Relaxed structures from a DFT study of the reaction O-H* + SnI4 → O-SnI3* + HI (first ligand exchange) on hydroxylated bixbyite In2O3(111), with 3.4 bridging OH per nm²

They can include metastable forms and reference structures, such as a clean host or a free molecule. Learned potentials proposed many of the starting structures, and made any amorphous part.

A slab (H12I4In48O78Sn), relaxed in r2SCAN+rVV10 with the first 49 atoms held:
143
Lattice="14.3236 0 0 -7.1618 12.4046 0 0 0 27.5" pbc="T T F"
H 4.276 0.312 6.001
H 11.913 3.546 6
H 5.291 8.563 6
H 0.086 6.326 6.257
H -1.729 9.163 6.256
H 1.632 9.319 6.257
O 4.125 0.157 6.938
O 12.12 3.493 6.937
O 5.232 8.755 6.94
O -0.043 6.332 7.211
O 1.694 9.202 7.21
O -1.659 9.272 7.21
O 3.449 5.996 7.621
O -3.697 6.417 7.621
O 0.241 12.394 7.621
O 8.838 3.029 7.812
O 5.363 3.233 7.812
O 7.277 6.14 7.812
O 10.528 0.131 7.859
O 2.008 3.218 7.858
O 8.942 9.053 7.859
In -1.904 5.331 8.169
In 3.492 8.091 8.17
In -1.595 11.385 8.169
In 3.666 1.933 8.328
In 7.031 1.986 8.265
In 10.812 2.209 8.328
In 9.084 5.096 8.264
In 5.364 5.319 8.264
In 7 8.26 8.328
In -0.003 8.269 8.389
In 1.7 5.216 8.525
In -3.497 8.32 8.525
In 1.79 11.269 8.525
In 0.347 2.245 8.673
In -5.394 10.978 8.673
In 5.04 11.583 8.672
O 1.87 0.644 8.817
O 12.826 1.298 8.816
O 6.782 10.46 8.818
O -0.257 4.351 9.133
O 3.517 10.007 9.134
O -3.268 10.448 9.133
O 5.279 0.783 9.196
O 11.002 4.181 9.196
O 5.197 7.437 9.195
O -1.653 7.294 9.305
O 1.667 7.327 9.305
O -0.021 10.185 9.306
O 7.33 2.228 10.334
O 5.458 4.941 10.32
O 8.72 5.177 10.337
O 3.472 2.351 10.515
O 7.455 8.208 10.522
O 10.546 1.826 10.553
O 1.937 4.893 10.682
O -3.906 8.269 10.687
O 1.956 11.647 10.715
O 0.303 2.032 10.838
O -5.557 11.138 10.843
O 5.26 11.65 10.844
In 12.559 1.355 11.135
In 2.059 0.87 11.158
In 5.394 1.304 11.19
In 10.495 4.024 11.208
In 5.573 7.063 11.203
In 6.892 10.184 11.162
In 0.005 4.153 11.308
In -3.576 10.325 11.317
In 3.573 10.322 11.311
In 7.161 4.112 11.368
In 3.811 4.234 11.443
In 8.762 1.178 11.532
In 1.784 6.947 11.463
In 8.903 6.97 11.458
In -2.066 7.381 11.459
In 0.265 10.479 11.47
O -0.287 6.258 11.774
O 1.89 9.04 11.814
O -1.601 9.532 11.786
O -1.925 3.391 11.935
O 5.203 9.038 11.925
O -3.265 12.384 11.942
O 6.87 0.081 12.107
O 10.825 5.902 12.125
O 3.761 6.427 12.103
O 5.577 3.052 12.359
O 8.892 3.24 12.398
O 6.997 6.009 12.373
O 1.65 0.994 13.294
O 12.717 0.966 13.268
O 7.187 10.493 13.305
O 3.305 4.101 13.445
O 0.274 3.965 13.484
O 9.011 7.466 13.456
O -3.893 10.175 13.474
O 3.638 10.691 13.477
O 9.076 0.736 13.661
O 1.48 7.015 13.813
O -1.898 7.592 13.75
O 0.35 10.276 13.81
In -0.343 6.053 13.963
In 2.089 9.122 14.028
In -1.786 9.651 13.986
In -1.659 3.084 14.096
In 5.381 9.406 14.084
In -3.719 12.34 14.105
In 0.041 0.001 14.221
In 7.146 0.059 14.251
In 10.987 0.21 14.333
In 3.491 6.078 14.312
In 10.64 6.323 14.324
In 5.176 3.232 14.424
In 8.952 2.946 14.486
In 1.892 2.95 14.468
In 7.284 6.293 14.451
In 8.752 9.283 14.463
O 3.821 8.133 14.688
O -1.995 5.062 14.789
O -1.865 11.6 14.76
O 6.985 2.209 14.851
O 8.951 5.026 14.875
O 5.455 5.275 14.881
O 3.668 1.855 15.009
O 10.915 2.254 14.978
O 6.914 8.305 15.025
O 0.041 1.953 15.397
O -5.469 11.41 15.393
O 5.504 11.524 15.378
O 2.182 4.8 15.68
O -4.226 8.028 15.686
H 5.482 11.44 16.338
H -5.309 11.529 16.338
H -0.072 1.952 16.354
O 7.481 0.264 16.515
H 6.94 1.08 16.519
H 2.296 4.813 16.634
H -3.992 8.13 16.612
I 2.482 10.409 16.843
I -1.06 8.67 16.998
Sn -0.247 11.208 17.771
I -2.792 12.238 18.18
I 0.64 11.37 20.314

A slab (H12I4In48O78Sn), relaxed in r2SCAN+rVV10 with the first 49 atoms held:
143
Lattice="14.3236 0 0 -7.1618 12.4046 0 0 0 27.5" pbc="T T F"
H 4.276 0.312 6.001
H 11.913 3.546 6
H 5.291 8.563 6
H 0.086 6.326 6.257
H -1.729 9.163 6.256
H 1.632 9.319 6.257
O 4.125 0.157 6.938
O 12.12 3.493 6.937
O 5.232 8.755 6.94
O -0.043 6.332 7.211
O 1.694 9.202 7.21
O -1.659 9.272 7.21
O 3.449 5.996 7.621
O -3.697 6.417 7.621
O 0.241 12.394 7.621
O 8.838 3.029 7.812
O 5.363 3.233 7.812
O 7.277 6.14 7.812
O 10.528 0.131 7.859
O 2.008 3.218 7.858
O 8.942 9.053 7.859
In -1.904 5.331 8.169
In 3.492 8.091 8.17
In -1.595 11.385 8.169
In 3.666 1.933 8.328
In 7.031 1.986 8.265
In 10.812 2.209 8.328
In 9.084 5.096 8.264
In 5.364 5.319 8.264
In 7 8.26 8.328
In -0.003 8.269 8.389
In 1.7 5.216 8.525
In -3.497 8.32 8.525
In 1.79 11.269 8.525
In 0.347 2.245 8.673
In -5.394 10.978 8.673
In 5.04 11.583 8.672
O 1.87 0.644 8.817
O 12.826 1.298 8.816
O 6.782 10.46 8.818
O -0.257 4.351 9.133
O 3.517 10.007 9.134
O -3.268 10.448 9.133
O 5.279 0.783 9.196
O 11.002 4.181 9.196
O 5.197 7.437 9.195
O -1.653 7.294 9.305
O 1.667 7.327 9.305
O -0.021 10.185 9.306
O 7.327 2.24 10.332
O 5.457 4.941 10.325
O 8.727 5.188 10.34
O 10.545 1.832 10.548
O 3.473 2.355 10.518
O 7.454 8.207 10.522
O 1.94 4.89 10.686
O -3.905 8.273 10.689
O 1.961 11.646 10.71
O 0.299 2.029 10.839
O -5.556 11.141 10.84
O 5.257 11.646 10.848
In 12.551 1.352 11.141
In 2.056 0.873 11.161
In 5.388 1.316 11.183
In 10.498 4.034 11.211
In 5.57 7.069 11.207
In 6.891 10.18 11.164
In 0.005 4.15 11.308
In -3.58 10.333 11.309
In 3.573 10.32 11.32
In 7.163 4.12 11.37
In 8.764 1.184 11.518
In 3.814 4.233 11.459
In 1.788 6.938 11.461
In 8.907 6.978 11.465
In -2.059 7.387 11.457
In 0.271 10.476 11.455
O -0.287 6.259 11.777
O 1.888 9.028 11.803
O -1.606 9.532 11.772
O -1.924 3.391 11.931
O 5.2 9.04 11.944
O -3.266 12.391 11.947
O 6.852 0.073 12.07
O 10.844 5.916 12.134
O 3.765 6.418 12.115
O 5.588 3.05 12.377
O 8.888 3.258 12.396
O 7.002 6.021 12.376
O 1.643 0.991 13.298
O 12.692 0.955 13.273
O 7.217 10.468 13.288
O 0.275 3.96 13.482
O 3.311 4.082 13.461
O 9.036 7.47 13.465
O -3.885 10.191 13.473
O 3.597 10.66 13.501
O 9.069 0.731 13.615
O 1.49 7.004 13.812
O -1.856 7.624 13.794
O 0.351 10.29 13.775
In -0.333 6.047 13.964
In 2.092 9.105 14.011
In -1.782 9.68 13.955
In -1.664 3.084 14.091
In 5.389 9.405 14.118
In -3.722 12.343 14.106
In 7.127 0.073 14.192
In -7.136 12.387 14.205
In 3.502 6.064 14.324
In 10.659 6.339 14.333
In 10.965 0.181 14.357
In 5.189 3.191 14.448
In 1.882 2.942 14.478
In 8.934 2.952 14.484
In 7.284 6.284 14.454
In 8.764 9.284 14.463
O 3.825 8.122 14.709
O -1.989 5.071 14.779
O -1.849 11.608 14.781
O 7.002 2.126 14.852
O 10.898 2.304 14.948
O 8.954 5.039 14.886
O 5.468 5.24 14.884
O 3.658 1.839 15.032
O 6.937 8.29 15.04
O 5.545 11.413 15.317
O 0.014 1.94 15.389
O -5.469 11.409 15.393
O 2.171 4.795 15.685
O -4.078 8.13 15.68
H -0.143 1.917 16.341
H 5.532 11.415 16.289
H -5.419 11.531 16.348
O 10.097 0.155 16.392
H 10.256 1.115 16.479
H 2.279 4.806 16.641
H -4.147 8.025 16.633
I 1.488 9.617 17.034
Sn 2.523 11.9 18.326
I 8.274 1.83 18.534
I 5.25 12.001 18.825
I 1.841 10.846 20.781

A slab (H12I4In48O78Sn), relaxed in r2SCAN+rVV10 with the first 49 atoms held:
143
Lattice="14.3236 0 0 -7.1618 12.4046 0 0 0 27.5" pbc="T T F"
H 4.276 0.312 6.001
H 11.913 3.546 6
H 5.291 8.563 6
H 0.086 6.326 6.257
H -1.729 9.163 6.256
H 1.632 9.319 6.257
O 4.125 0.157 6.938
O 12.12 3.493 6.937
O 5.232 8.755 6.94
O -0.043 6.332 7.211
O 1.694 9.202 7.21
O -1.659 9.272 7.21
O 3.449 5.996 7.622
O -3.696 6.416 7.621
O 0.241 12.394 7.621
O 8.838 3.029 7.812
O 5.363 3.233 7.812
O 7.277 6.14 7.812
O 10.528 0.13 7.859
O 2.008 3.218 7.858
O 8.942 9.052 7.859
In -1.904 5.331 8.169
In 3.492 8.091 8.17
In -1.595 11.385 8.169
In 3.666 1.933 8.328
In 7.031 1.986 8.265
In 10.812 2.209 8.328
In 9.084 5.096 8.264
In 5.364 5.319 8.264
In 7 8.26 8.328
In -0.003 8.269 8.389
In 1.7 5.216 8.525
In -3.497 8.32 8.525
In 1.79 11.269 8.525
In 0.347 2.245 8.673
In -5.394 10.978 8.673
In 5.04 11.583 8.672
O 1.87 0.644 8.817
O 12.826 1.298 8.816
O 6.782 10.46 8.818
O -0.257 4.351 9.133
O 3.517 10.007 9.134
O -3.268 10.448 9.133
O 5.279 0.783 9.196
O 11.002 4.181 9.196
O 5.198 7.437 9.195
O -1.653 7.294 9.305
O 1.667 7.327 9.305
O -0.021 10.185 9.306
O 7.312 2.247 10.328
O 5.45 4.945 10.328
O 8.717 5.209 10.328
O 10.549 1.841 10.522
O 3.479 2.345 10.522
O 7.45 8.216 10.522
O 1.94 4.885 10.69
O -3.905 8.278 10.69
O 1.957 11.644 10.691
O 0.291 2.023 10.846
O -5.558 11.138 10.847
O 5.26 11.646 10.846
In 2.055 0.873 11.16
In 5.415 1.285 11.205
In 12.535 1.344 11.16
In 10.499 4.048 11.205
In 5.564 7.069 11.204
In 6.888 10.185 11.16
In 0.001 4.141 11.314
In -3.579 10.329 11.314
In 3.57 10.336 11.314
In 7.16 4.134 11.37
In 8.759 1.198 11.461
In 3.817 4.217 11.46
In 1.785 6.93 11.459
In 8.902 6.987 11.46
In -2.056 7.39 11.459
In 0.263 10.487 11.459
O -0.291 6.25 11.784
O 1.89 9.029 11.785
O -1.607 9.528 11.784
O -1.933 3.382 11.938
O 5.195 9.04 11.937
O -3.269 12.385 11.938
O 6.875 0.05 12.129
O 10.838 5.929 12.129
O 3.765 6.422 12.128
O 5.595 3.042 12.376
O 8.887 3.325 12.377
O 6.996 6.035 12.376
O 12.647 0.933 13.306
O 1.643 0.982 13.306
O 7.188 10.487 13.306
O 9.136 0.843 13.462
O 0.26 3.946 13.495
O 3.321 4.067 13.46
O 9.021 7.492 13.461
O -3.878 10.203 13.494
O 3.61 10.658 13.495
O 1.499 6.988 13.805
O -1.862 7.609 13.806
O 0.355 10.209 13.807
In -0.338 6.033 13.972
In 2.102 9.096 13.971
In -1.771 9.677 13.971
In -1.696 3.034 14.092
In 5.378 9.42 14.091
In -3.69 12.353 14.092
In 14.321 -0.001 14.209
In 7.332 0.012 14.32
In 3.502 6.044 14.318
In 10.642 6.345 14.319
In 10.835 0.171 14.47
In 1.89 2.933 14.469
In 8.964 2.949 14.452
In 5.23 3.163 14.451
In 7.282 6.289 14.452
In 8.753 9.298 14.469
O -2.028 5.027 14.749
O 3.818 8.136 14.748
O -1.798 11.644 14.749
O 7.05 2.122 14.884
O 8.956 5.046 14.885
O 5.469 5.234 14.885
O 3.669 1.837 15.041
O 10.894 2.261 15.04
O 6.914 8.304 15.041
O 0.027 1.936 15.404
O -5.501 11.409 15.404
O 5.467 11.461 15.405
O 2.19 4.78 15.679
O -4.123 8.112 15.678
O 1.92 11.924 15.678
H -0.114 1.94 16.357
H 5.535 11.338 16.357
H -5.427 11.53 16.357
H 2.213 4.847 16.637
H -4.049 8.074 16.635
H 1.85 11.83 16.632
I -1.155 6.108 17.408
I 2.444 8.36 17.406
I -1.303 10.352 17.406
Sn -0.006 8.273 18.535
I 0 8.279 21.226

A slab (H11I3In48O78Sn), relaxed in r2SCAN+rVV10 with the first 49 atoms held:
141
Lattice="14.3236 0 0 -7.1618 12.4046 0 0 0 27.5" pbc="T T F"
H 4.276 0.312 6.001
H 11.913 3.546 6
H 5.291 8.563 6
H 0.086 6.326 6.257
H -1.729 9.163 6.256
H 1.632 9.319 6.257
O 4.125 0.157 6.938
O 12.12 3.493 6.937
O 5.232 8.755 6.94
O -0.043 6.332 7.211
O 1.694 9.202 7.21
O -1.659 9.272 7.21
O 3.449 5.996 7.621
O -3.697 6.417 7.621
O 0.241 12.394 7.621
O 8.838 3.029 7.812
O 5.363 3.233 7.812
O 7.277 6.14 7.812
O 10.528 0.131 7.859
O 2.008 3.218 7.858
O 8.942 9.053 7.859
In -1.904 5.331 8.169
In 3.492 8.091 8.17
In -1.595 11.385 8.169
In 3.666 1.933 8.328
In 7.031 1.986 8.265
In 10.812 2.209 8.328
In 9.084 5.096 8.264
In 5.364 5.319 8.264
In 7 8.26 8.328
In -0.003 8.269 8.389
In 1.7 5.216 8.525
In -3.497 8.32 8.525
In 1.79 11.269 8.525
In 0.347 2.245 8.673
In -5.394 10.978 8.673
In 5.04 11.583 8.672
O 1.87 0.644 8.817
O 12.826 1.298 8.816
O 6.782 10.46 8.818
O -0.257 4.351 9.133
O 3.517 10.007 9.134
O -3.268 10.448 9.133
O 5.279 0.783 9.196
O 11.002 4.181 9.196
O 5.197 7.437 9.195
O -1.653 7.294 9.305
O 1.667 7.327 9.305
O -0.021 10.185 9.306
O 7.323 2.228 10.336
O 5.45 4.939 10.326
O 8.726 5.189 10.339
O 3.474 2.353 10.52
O 7.453 8.207 10.523
O 10.545 1.83 10.552
O 1.94 4.889 10.683
O -3.899 8.275 10.692
O 1.957 11.651 10.71
O 0.299 2.03 10.837
O -5.554 11.14 10.837
O 5.258 11.649 10.844
In 12.554 1.352 11.147
In 2.053 0.872 11.168
In 5.385 1.31 11.187
In 10.501 4.034 11.212
In 5.568 7.071 11.208
In 6.892 10.181 11.165
In 0.004 4.148 11.308
In -3.579 10.333 11.316
In 3.575 10.332 11.315
In 7.16 4.119 11.363
In 0.266 10.48 11.441
In 8.764 1.184 11.527
In 3.812 4.23 11.462
In 1.783 6.932 11.455
In 8.907 6.98 11.47
In -2.06 7.388 11.461
O -0.29 6.259 11.772
O 1.868 9.039 11.787
O -1.588 9.537 11.789
O -1.923 3.39 11.932
O 5.188 9.042 11.939
O -3.265 12.39 11.951
O 6.852 0.053 12.083
O 10.84 5.916 12.135
O 3.76 6.429 12.119
O 5.595 3.042 12.383
O 8.882 3.255 12.387
O 7.001 6.017 12.37
O 1.635 0.992 13.295
O 12.698 0.95 13.279
O 7.209 10.471 13.279
O 0.276 3.969 13.478
O 3.307 4.085 13.459
O 9.034 7.479 13.468
O -3.878 10.179 13.467
O 3.589 10.678 13.491
O 9.049 0.729 13.636
O 1.487 7.001 13.799
O -1.859 7.623 13.79
O 0.37 10.266 13.907
In -0.338 6.046 13.961
In 2.1 9.096 13.96
In -1.79 9.677 13.971
In -1.657 3.086 14.101
In 5.382 9.43 14.111
In -3.735 12.342 14.116
In 7.113 0.079 14.204
In -7.142 12.377 14.228
In 3.493 6.068 14.327
In 10.654 6.347 14.338
In 10.962 0.215 14.359
In 7.275 6.29 14.449
In 1.878 2.937 14.477
In 8.934 2.968 14.471
In 5.186 3.197 14.452
In 8.753 9.293 14.48
O 3.793 8.15 14.727
O -1.992 5.077 14.782
O -1.854 11.611 14.781
O 7.007 2.134 14.885
O 10.886 2.322 14.908
O 8.944 5.047 14.885
O 5.456 5.249 14.881
O 3.663 1.845 15.025
O 6.913 8.285 15.009
O -5.444 11.418 15.348
O 0.015 1.948 15.377
O 5.57 11.368 15.377
O 2.169 4.801 15.681
O -4.081 8.139 15.683
H -0.162 1.929 16.33
H -5.504 11.444 16.317
O 3.239 12.196 16.424
H 2.286 4.801 16.636
H -4.189 8.041 16.634
H 10.205 0.64 16.844
Sn 5.006 11.363 17.295
I 3.432 9.357 18.196
I 7.428 10.277 18.254
I 12.522 1.38 18.55

A slab (H11I3In48O78Sn), relaxed in r2SCAN+rVV10 with the first 49 atoms held:
141
Lattice="14.3236 0 0 -7.1618 12.4046 0 0 0 27.5" pbc="T T F"
H 4.276 0.312 6.001
H 11.913 3.546 6
H 5.291 8.563 6
H 0.086 6.326 6.257
H -1.729 9.163 6.256
H 1.632 9.319 6.257
O 4.125 0.157 6.938
O 12.12 3.493 6.937
O 5.232 8.755 6.94
O -0.043 6.332 7.211
O 1.694 9.202 7.21
O -1.659 9.272 7.21
O 3.449 5.996 7.621
O -3.697 6.417 7.621
O 0.241 12.394 7.621
O 8.838 3.029 7.812
O 5.363 3.233 7.812
O 7.277 6.14 7.812
O 10.528 0.131 7.859
O 2.008 3.218 7.858
O 8.942 9.053 7.859
In -1.904 5.331 8.169
In 3.492 8.091 8.17
In -1.595 11.385 8.169
In 3.666 1.933 8.328
In 7.031 1.986 8.265
In 10.812 2.209 8.328
In 9.084 5.096 8.264
In 5.364 5.319 8.264
In 7 8.26 8.328
In -0.003 8.269 8.389
In 1.7 5.216 8.525
In -3.497 8.32 8.525
In 1.79 11.269 8.525
In 0.347 2.245 8.673
In -5.394 10.978 8.673
In 5.04 11.583 8.672
O 1.87 0.644 8.817
O 12.826 1.298 8.816
O 6.782 10.46 8.818
O -0.257 4.351 9.133
O 3.517 10.007 9.134
O -3.268 10.448 9.133
O 5.279 0.783 9.196
O 11.002 4.181 9.196
O 5.197 7.437 9.195
O -1.653 7.294 9.305
O 1.667 7.327 9.305
O -0.021 10.185 9.306
O 7.324 2.227 10.338
O 5.451 4.939 10.327
O 8.726 5.187 10.341
O 3.474 2.354 10.52
O 7.454 8.206 10.524
O 10.544 1.83 10.553
O 1.942 4.889 10.683
O -3.898 8.275 10.693
O 1.955 11.653 10.71
O 0.3 2.03 10.836
O -5.554 11.14 10.838
O 5.258 11.648 10.841
In 12.554 1.351 11.149
In 2.053 0.872 11.168
In 5.383 1.313 11.185
In 10.5 4.031 11.215
In 5.57 7.071 11.208
In 6.892 10.182 11.164
In 0.004 4.149 11.306
In -3.579 10.334 11.316
In 3.575 10.334 11.313
In 7.161 4.117 11.368
In 0.263 10.483 11.436
In 8.766 1.186 11.532
In 3.812 4.231 11.463
In 1.782 6.931 11.454
In 8.908 6.979 11.47
In -2.06 7.387 11.462
O -0.289 6.261 11.771
O 1.861 9.041 11.783
O -1.586 9.539 11.794
O -1.921 3.391 11.928
O 5.188 9.043 11.937
O -3.265 12.39 11.951
O 6.848 0.051 12.079
O 10.839 5.915 12.135
O 3.76 6.434 12.121
O 5.593 3.042 12.383
O 8.883 3.251 12.395
O 7.001 6.017 12.371
O 12.695 0.943 13.274
O 1.636 0.993 13.295
O 7.207 10.473 13.28
O 0.279 3.971 13.474
O 3.308 4.091 13.462
O 9.033 7.477 13.469
O -3.88 10.18 13.468
O 3.589 10.679 13.483
O 9.039 0.721 13.643
O 1.487 7.001 13.797
O -1.859 7.622 13.792
In 2.099 9.093 13.948
O 0.373 10.269 13.936
In -0.338 6.044 13.96
In -1.792 9.676 13.976
In -1.653 3.082 14.095
In 5.381 9.437 14.105
In -3.74 12.343 14.116
In 7.096 0.091 14.196
In -7.144 12.383 14.229
In 3.494 6.075 14.332
In 10.654 6.343 14.339
In 10.952 0.213 14.376
In 7.278 6.29 14.449
In 1.879 2.942 14.48
In 8.94 2.958 14.487
In 5.184 3.203 14.453
In 8.751 9.293 14.48
O 3.792 8.159 14.733
O -1.992 5.074 14.779
O -1.861 11.611 14.784
O 7.001 2.139 14.882
O 10.895 2.31 14.888
O 8.945 5.044 14.886
O 5.456 5.254 14.883
O 3.662 1.847 15.025
O 6.908 8.288 15.005
O 0.018 1.954 15.371
O -5.448 11.419 15.351
O 5.566 11.398 15.382
O 2.17 4.808 15.684
O -4.081 8.139 15.683
H -0.174 1.927 16.322
H -5.507 11.447 16.32
O 3.195 12.075 16.415
H 2.283 4.808 16.639
H -4.189 8.039 16.633
H 2.46 11.479 16.6
Sn 4.986 11.333 17.296
I 7.396 10.226 18.243
I 3.412 9.312 18.257
I 12.47 1.366 18.467

A slab (H11I3In48O78Sn), relaxed in r2SCAN+rVV10 with the first 49 atoms held:
141
Lattice="14.3236 0 0 -7.1618 12.4046 0 0 0 27.5" pbc="T T F"
H 4.276 0.312 6.001
H 11.913 3.546 6
H 5.291 8.563 6
H 0.086 6.326 6.257
H -1.729 9.163 6.256
H 1.632 9.319 6.257
O 4.125 0.157 6.938
O 12.12 3.493 6.937
O 5.232 8.755 6.94
O -0.043 6.332 7.211
O 1.694 9.202 7.21
O -1.659 9.272 7.21
O 3.449 5.996 7.622
O -3.696 6.416 7.621
O 0.241 12.394 7.621
O 8.838 3.029 7.812
O 5.363 3.233 7.812
O 7.277 6.14 7.812
O 10.528 0.13 7.859
O 2.008 3.218 7.858
O 8.942 9.052 7.859
In -1.904 5.331 8.169
In 3.492 8.091 8.17
In -1.595 11.385 8.169
In 3.666 1.933 8.328
In 7.031 1.986 8.265
In 10.812 2.209 8.328
In 9.084 5.096 8.264
In 5.364 5.319 8.264
In 7 8.26 8.328
In -0.003 8.269 8.389
In 1.7 5.216 8.525
In -3.497 8.32 8.525
In 1.79 11.269 8.525
In 0.347 2.245 8.673
In -5.394 10.978 8.673
In 5.04 11.583 8.672
O 1.87 0.644 8.817
O 12.826 1.298 8.816
O 6.782 10.46 8.818
O -0.257 4.351 9.133
O 3.517 10.007 9.134
O -3.268 10.448 9.133
O 5.279 0.783 9.196
O 11.002 4.181 9.196
O 5.198 7.437 9.195
O -1.653 7.294 9.305
O 1.667 7.327 9.305
O -0.021 10.185 9.306
O 7.324 2.228 10.336
O 5.45 4.939 10.326
O 8.726 5.189 10.339
O 3.474 2.353 10.52
O 7.453 8.207 10.523
O 10.545 1.83 10.552
O 1.94 4.889 10.684
O -3.899 8.275 10.692
O 1.957 11.651 10.71
O 0.299 2.03 10.837
O -5.554 11.14 10.837
O 5.258 11.65 10.844
In 12.555 1.352 11.147
In 2.053 0.872 11.168
In 5.385 1.31 11.187
In 10.501 4.034 11.213
In 5.568 7.071 11.208
In 6.892 10.181 11.165
In 0.004 4.149 11.308
In -3.579 10.333 11.315
In 3.575 10.332 11.315
In 7.16 4.119 11.363
In 0.266 10.48 11.443
In 8.764 1.184 11.526
In 3.812 4.23 11.461
In 1.783 6.932 11.455
In 8.907 6.98 11.469
In -2.06 7.388 11.461
O -0.29 6.26 11.772
O 1.868 9.038 11.787
O -1.589 9.537 11.789
O -1.922 3.39 11.932
O 5.188 9.043 11.94
O -3.265 12.39 11.951
O 6.852 0.054 12.083
O 10.84 5.915 12.135
O 3.76 6.429 12.118
O 5.595 3.041 12.382
O 8.882 3.255 12.386
O 7.001 6.017 12.37
O 1.635 0.991 13.296
O 12.698 0.95 13.279
O 7.21 10.47 13.279
O 0.277 3.97 13.478
O 3.307 4.084 13.458
O 9.034 7.479 13.467
O -3.879 10.18 13.468
O 3.588 10.678 13.491
O 9.049 0.73 13.636
O 1.486 7.001 13.799
O -1.859 7.623 13.791
O 0.371 10.266 13.905
In -0.338 6.047 13.961
In 2.1 9.095 13.96
In -1.791 9.677 13.971
In -1.657 3.087 14.101
In 5.383 9.429 14.111
In -3.735 12.341 14.116
In 7.113 0.079 14.204
In -7.142 12.377 14.229
In 3.494 6.068 14.327
In 10.654 6.347 14.338
In 10.962 0.215 14.356
In 7.275 6.289 14.448
In 1.878 2.937 14.477
In 8.933 2.968 14.47
In 5.186 3.196 14.452
In 8.753 9.292 14.48
O 3.794 8.149 14.724
O -1.992 5.078 14.782
O -1.854 11.611 14.781
O 7.007 2.134 14.884
O 10.886 2.324 14.908
O 8.944 5.047 14.885
O 5.457 5.247 14.88
O 3.662 1.845 15.026
O 6.913 8.284 15.008
O 0.015 1.948 15.376
O -5.445 11.419 15.351
O 5.571 11.365 15.376
O 2.172 4.802 15.682
O -4.082 8.138 15.683
H -0.162 1.928 16.33
H -5.504 11.444 16.32
O 3.252 12.226 16.43
H 2.29 4.802 16.636
H -4.193 8.038 16.634
H 10.255 0.689 16.829
Sn 5.006 11.362 17.293
I 3.398 9.371 18.168
I 7.412 10.241 18.247
I 12.555 1.368 18.562

A slab (H11I3In48O78Sn), relaxed in r2SCAN+rVV10 with the first 49 atoms held:
141
Lattice="14.3236 0 0 -7.1618 12.4046 0 0 0 27.5" pbc="T T F"
H 4.276 0.312 6.001
H 11.913 3.546 6
H 5.291 8.563 6
H 0.086 6.326 6.257
H -1.729 9.163 6.256
H 1.632 9.319 6.257
O 4.125 0.157 6.938
O 12.12 3.493 6.937
O 5.232 8.755 6.94
O -0.043 6.332 7.211
O 1.694 9.202 7.21
O -1.659 9.272 7.21
O 3.449 5.996 7.621
O -3.697 6.417 7.621
O 0.241 12.394 7.621
O 8.838 3.029 7.812
O 5.363 3.233 7.812
O 7.277 6.14 7.812
O 10.528 0.131 7.859
O 2.008 3.218 7.858
O 8.942 9.053 7.859
In -1.904 5.331 8.169
In 3.492 8.091 8.17
In -1.595 11.385 8.169
In 3.666 1.933 8.328
In 7.031 1.986 8.265
In 10.812 2.209 8.328
In 9.084 5.096 8.264
In 5.364 5.319 8.264
In 7 8.26 8.328
In -0.003 8.269 8.389
In 1.7 5.216 8.525
In -3.497 8.32 8.525
In 1.79 11.269 8.525
In 0.347 2.245 8.673
In -5.394 10.978 8.673
In 5.04 11.583 8.672
O 1.87 0.644 8.817
O 12.826 1.298 8.816
O 6.782 10.46 8.818
O -0.257 4.351 9.133
O 3.517 10.007 9.134
O -3.268 10.448 9.133
O 5.279 0.783 9.196
O 11.002 4.181 9.196
O 5.197 7.437 9.195
O -1.653 7.294 9.305
O 1.667 7.327 9.305
O -0.021 10.185 9.306
O 7.332 2.221 10.326
O 5.451 4.936 10.319
O 8.732 5.226 10.339
O 10.553 1.852 10.53
O 3.482 2.338 10.525
O 7.448 8.199 10.535
O 1.941 4.881 10.69
O -3.921 8.273 10.717
O 1.955 11.651 10.681
O 0.285 2.022 10.847
O -5.54 11.142 10.829
O 5.265 11.651 10.841
In 6.906 10.192 11.136
In 2.058 0.873 11.172
In 5.428 1.267 11.21
In 12.531 1.352 11.179
In 10.498 4.065 11.219
In 5.556 7.064 11.199
In 0 4.137 11.313
In 7.169 4.106 11.328
In -3.569 10.336 11.309
In 3.566 10.351 11.292
In 8.779 1.191 11.489
In 3.82 4.208 11.46
In 1.783 6.928 11.451
In 8.878 6.999 11.524
In -2.066 7.396 11.47
In 0.272 10.486 11.459
O -0.303 6.253 11.773
O 1.897 9.027 11.766
O -1.597 9.529 11.773
O 5.199 9.05 11.906
O -3.253 12.377 11.948
O -1.942 3.409 11.966
O 6.898 0.047 12.147
O 3.765 6.408 12.11
O 10.762 5.978 12.205
O 5.608 3.034 12.364
O 8.887 3.325 12.388
O 6.977 5.986 12.359
O 7.26 10.462 13.247
O 12.653 0.93 13.305
O 1.663 0.973 13.299
O 9.18 0.827 13.489
O 0.296 3.958 13.474
O 3.365 4.07 13.478
O -3.861 10.17 13.476
O 3.586 10.692 13.455
O 8.764 7.473 13.617
O 1.503 6.992 13.8
O -1.86 7.616 13.793
O 0.381 10.189 13.813
In 2.135 9.091 13.948
In -0.326 6.027 13.958
In 5.356 9.539 14.003
In -1.752 9.681 13.962
In -1.656 3.042 14.139
In -3.662 12.342 14.11
In 7.164 12.395 14.21
In 3.508 6.056 14.309
In 0.196 12.392 14.347
In 5.246 3.129 14.441
In 7.341 6.05 14.415
In -3.645 6.35 14.386
In 10.896 0.146 14.54
In 1.904 2.93 14.474
In 9.021 2.872 14.458
In 8.802 9.359 14.529
O 3.875 8.133 14.644
O -1.978 5.054 14.778
O -1.771 11.61 14.76
O 7.072 2.116 14.871
O 9.05 4.976 14.91
O 5.51 5.229 14.904
O 3.687 1.834 15.034
O 10.943 2.241 15.067
O 0.038 1.965 15.351
O 5.575 11.352 15.401
O -5.429 11.45 15.396
O 6.849 8.885 15.463
O 2.21 4.805 15.676
O -4.024 8.144 15.657
O 1.951 11.924 15.688
H -0.089 1.818 16.303
H -5.375 11.647 16.344
H 2.313 4.819 16.631
H -4.244 8.017 16.59
H 1.948 11.73 16.631
Sn 6.274 10.153 16.972
I 3.849 9.445 17.955
I 14.17 0.108 18.315
I 8.083 8.68 18.534
